Relaxed structures from a DFT study of C on S's site next to Mo on W's site in WS2 (P63/mmc); 2H polytype, at the measured lattice

They can include metastable forms, forms that only their symmetry keeps from distorting, and reference structures, such as a clean host or a free molecule. Many lattices were held, and may come from another functional. Learned potentials proposed many of the starting structures, and made any amorphous part.

A supercell with the defect (1 C, 1 Mo, 79 S and 39 W atoms), relaxed in r2SCAN:
120
Lattice="6.306 -10.9223 0 3.153 0 12.323 -11.0355 -8.1917 0" pbc="T T T"
S -3.154 -18.204 1.52
S -4.731 -15.474 1.518
S -1.576 -15.473 1.519
S -6.309 -12.742 1.519
S -3.154 -12.742 1.518
S 0 -12.741 1.52
S 3.154 -12.74 1.524
S -7.885 -10.012 1.521
S -4.731 -10.011 1.52
S -1.577 -10.01 1.52
S 1.576 -10.012 1.521
S 4.728 -10.013 1.521
S -6.306 -7.281 1.521
S -3.153 -7.28 1.522
S 0 -7.28 1.522
S 3.15 -7.282 1.521
S -4.73 -4.551 1.523
S -1.575 -4.551 1.523
S 1.575 -4.551 1.52
S -0.001 -1.819 1.521
W -4.731 -17.294 3.086
W -1.577 -17.294 3.086
W -6.308 -14.563 3.085
W -3.154 -14.564 3.085
W 0 -14.562 3.087
W -7.886 -11.833 3.088
W -4.731 -11.833 3.085
W -1.577 -11.832 3.086
W 1.576 -11.832 3.088
W 4.732 -11.832 3.092
W -9.461 -9.103 3.088
W -6.307 -9.103 3.087
W -3.153 -9.101 3.088
W 0 -9.101 3.087
W 3.153 -9.102 3.089
W -4.729 -6.371 3.089
W -1.576 -6.37 3.089
W 1.576 -6.369 3.091
W -3.152 -3.64 3.088
W 0.001 -3.64 3.088
S -3.154 -18.204 4.652
S -4.731 -15.473 4.651
S -1.577 -15.473 4.651
S -6.308 -12.743 4.652
S -3.154 -12.743 4.65
S -0.001 -12.742 4.653
S 3.154 -12.743 4.656
S -7.884 -10.013 4.654
S -4.73 -10.013 4.651
S -1.577 -10.012 4.652
S 1.576 -10.011 4.654
S 4.73 -10.011 4.655
S -6.307 -7.282 4.652
S -3.152 -7.281 4.654
S 0 -7.281 4.655
S 3.153 -7.281 4.654
S -4.729 -4.549 4.654
S -1.573 -4.548 4.657
S 1.572 -4.548 4.658
S 0.001 -1.825 4.659
S -1.565 -17.299 7.661
S -3.153 -14.569 7.659
S 0.009 -14.562 7.663
S 3.193 -14.557 7.685
S 4.744 -11.866 7.684
S -4.728 -11.831 7.661
S -1.573 -11.836 7.66
S 1.576 -11.834 7.663
S -6.292 -9.097 7.662
S -3.139 -9.099 7.662
S 0.003 -9.104 7.663
S 3.153 -9.106 7.664
S 6.311 -9.12 7.668
S -4.706 -6.362 7.666
S 4.724 -6.369 7.666
S -1.547 -6.343 7.684
S 1.56 -6.345 7.683
S 3.126 -3.634 7.684
S 1.576 -0.942 7.684
C 0.008 -3.645 8.321
W -1.572 -15.475 9.224
W 1.588 -15.462 9.234
W -3.15 -12.746 9.224
W 0.001 -12.743 9.23
W 3.148 -12.736 9.238
W -4.718 -10.009 9.225
W -1.57 -10.018 9.229
W 1.576 -10.016 9.228
W 4.726 -10.026 9.231
W 7.899 -10.024 9.233
W -6.288 -7.276 9.226
W -3.133 -7.283 9.233
W 0.006 -7.293 9.239
W 3.147 -7.283 9.231
W 6.307 -7.288 9.226
W 4.731 -4.541 9.231
W 3.172 -1.81 9.237
W -1.536 -4.529 9.272
W 1.551 -4.531 9.271
Mo 0.008 -1.864 9.272
S -1.562 -17.291 10.791
S -3.152 -14.568 10.79
S 0 -14.563 10.793
S 3.145 -14.549 10.809
S -4.72 -11.831 10.791
S -1.577 -11.838 10.795
S 1.569 -11.829 10.802
S 4.718 -11.825 10.805
S -6.282 -9.092 10.798
S -3.143 -9.106 10.795
S 0.003 -9.115 10.802
S 3.154 -9.105 10.791
S 6.312 -9.111 10.788
S -4.713 -6.365 10.793
S -1.567 -6.39 10.81
S 1.583 -6.392 10.809
S 4.732 -6.372 10.789
S 3.176 -3.627 10.807
S 1.603 -0.901 10.806
S 0.009 -3.643 10.93
